Calculated properties

Crystal  Symmetry  Case  Functional  Density of states within about 0.2 eV of the Fermi level [states/eV per atom]
copper indium antimonide (CuIn2Sb2)  P21/c  (001) facet, 11.2 Å slab  PBEsol  0.399